First-principles data

compound & space group & case & functional & result \\
\hline
Sc₃ZrN₄ & Cmmm & - & r²SCAN & density 5.07 g/cm³; energy above competing phases -3 meV/atom; states at Fermi level 0.15 per eV per atom \\
Rb₂BaSnTe₄ & P2₁/c & - & HSE & computed band gap 2.0 eV \\
MgAl₂SnSb₄ & I4̄ & temperature: 600, bands: hse06, carriers: electrons, doping: 19 & strained cells' stresses (r2SCAN+rVV10) & longitudinal modulus, as AMSET was given it 82 GPa \\
Al3AsSe2S & Cm & - & r2SCAN+rVV10 & formation energy -0.9 eV per atom \\